Simulation summary

compound  system  functional  remark  result
amorphous SiO2 with 4.1 OH/nm²  reaction O-[C3H9Si]* + TaCl5 → O-TaCl4* + [C3H9Si]Cl at a full inhibitor layer of (dimethylamino)trimethylsilane (bound by SiMe3(NMe2) + H* → SiC3H9* + C2H7N; 2.8 per nm²), lateral cell area 1.45 nm², under 10 Pa of gas  transition-state theory on ωB97M-V//r2SCAN+rVV10  not checked against measurements; an unconfirmed saddle; one patch of a glass that a learned potential made; the slab has a lower form; with estimated vibrations  log₁₀ of the net reaction rate per surface site (s⁻¹) at 250 °C, side reactions ignored -6.9; log₁₀ of the net reaction rate per surface site (s⁻¹) at 400 °C, side reactions ignored -5.0; log₁₀ of the net reaction rate per surface site (s⁻¹) at 550 °C, side reactions ignored -3.8
amorphous Al2O3 with 7.2 OH/nm²  reaction MoCl5 → MoCl4* + Cl* at a full inhibitor layer of butylphosphonic acid (bound by BuPO3H2 + OH* → PC4H10O3* + H2O; 5.4 per nm²), less one molecule per cell,, lateral cell area 1.11 nm², under 10 Pa of gas  transition-state theory on HSE06-D3(BJ)//r2SCAN+rVV10  not checked against measurements; a surface atom is drawn up, over an unknown barrier; an unconfirmed saddle; one patch of a glass that a learned potential made; the product can fall back, so it assumes a further step that takes 1 s; the reference layer relaxed to a lower form; the slab has a lower form; with estimated vibrations  log₁₀ of the net reaction rate per surface site (s⁻¹) at 250 °C, side reactions ignored -9.6; log₁₀ of the net reaction rate per surface site (s⁻¹) at 400 °C, side reactions ignored -7.9; log₁₀ of the net reaction rate per surface site (s⁻¹) at 550 °C, side reactions ignored -7.4
disordered RuO2 layer on Ru(0001), with 3.8 OH per nm² (a model of ruthenium's native oxide)  reaction Hf(NMe2)4 → C8H23HfN4* + H* (by C-H scission; Hf(NMe2)4 = tetrakis(dimethylamido)hafnium) at a full inhibitor layer of aniline (bound by aniline + OH* → C6H6N* + H2O; 3.8 per nm²), less one molecule per cell,, lateral cell area 1.57 nm², under 10 Pa of gas  transition-state theory on r2SCAN+rVV10  not checked against measurements; its electronic state is in doubt; one patch of a glass that a learned potential made; the product can fall back, so it assumes a further step that takes 1 s; with estimated vibrations  log₁₀ of the net reaction rate per surface site (s⁻¹) at 150 °C, side reactions ignored -2.5; log₁₀ of the net reaction rate per surface site (s⁻¹) at 250 °C, side reactions ignored -4.5; log₁₀ of the net reaction rate per surface site (s⁻¹) at 350 °C, side reactions ignored -6.7
a-Si3N4 surface bearing 4.3 NH2 groups and 4.3 NH groups per nm²  reaction N-H* + AlMe3 → N-AlMe2* + CH4 (AlMe3 = trimethylaluminium), lateral cell area 1.16 nm², under 10 Pa of gas  transition-state theory on optB88-vdW//r2SCAN+rVV10  r2SCAN+rVV10 missed its lab check on sticking probabilities; its edge-sharing tetrahedra may be unusually reactive; one patch of a glass that a learned potential made; the slab has a lower form  log₁₀ of the net reaction rate per surface site (s⁻¹) at 150 °C, side reactions ignored 1.9; log₁₀ of the net reaction rate per surface site (s⁻¹) at 250 °C, side reactions ignored 3.5; log₁₀ of the net reaction rate per surface site (s⁻¹) at 350 °C, side reactions ignored 2.9; log₁₀ of the net reaction rate per surface site (s⁻¹) at 450 °C, side reactions ignored 2.3